Formula; Symmetry; Case; Theory; Remark; Result
gaseous SF5Br⁺; -; doublet, cation of: bromopentafluorosulfur; ωB97X-D3(BJ); -; "shortest S–F bond length (central atom to ligand) 1.511 angstrom; longest S–F distance from the central atom to a ligand 1.548 angstrom; internuclear separation R(S–Br) 2.589 angstrom; minimum bond angle θ(Br–S–F) 83 degrees; maximum Br-S-F angle 180 degrees; smallest F–S–F bond angle 89 degrees"
low-density amorphous structure of InGaZnO4 at 4.75 grams per cubic centimetre; -; "O atom (bonded to 1 In and 2 Zn; 2.24 Å from the defect) at interstitial H (charge -1; as a hydroxyl; nearest metals Ga at 2.3 Å, Zn at 2.4 Å, In at 2.6 Å, Zn at 2.9 Å and In at 3.0 Å)"; LAK on r2SCAN geometries; "such values missed their lab check; a learned potential made the glass; metals trap two of the electrons, and in HSE06 such forms are almost never as stable as charge +1"; ¹⁷O quadrupole coupling constant (C_Q) 4.22 MHz
F-terminated m-HfO2(-111) (18.3 F nm⁻²); -; "ligand transfer F* + BCl3 → Cl* + BFCl2, which hands Cl to a top Hf atom (originally bonded to 5 F and 3 O; already with 2 Cl in place of as many F; already 2.8 Å from its original site), 1.31 nm² slab cell"; r2SCAN+rVV10; "not checked against measurements; the starting surface has a lower form; the surface is metastable, as it has a lower form"; "adsorption energy of the unreacted molecule (negative = exothermic) -0.80 eV; reaction energy with the surface in its lowest-energy configuration found, separated reactants to separated products -0.42 eV"
4H-SiC; P63mc, no. 186; hydrogen substituting for carbon, 4H, H_C(k), q = +1, H relaxed off-site, electron–phonon scattering not included, isotropic average; r2SCAN + T-matrix and Boltzmann transport; "this method missed its lab check on dopants that give free carriers; the defect's scattering is probably a little low"; "300 K lattice thermal conductivity at a defect density of 1E17 cm-3 425 W/m-K; phonon thermal conductivity at room temperature and a defect density of 1 × 10¹⁸ cm⁻³ 396 W/m-K; lattice thermal conductivity at room temperature for a defect concentration of 1 × 10¹⁹ cm⁻³ 288 W/m-K; κ_latt(300 K) at a defect concentration of 1×10²⁰ cm⁻³ 123 W/m-K"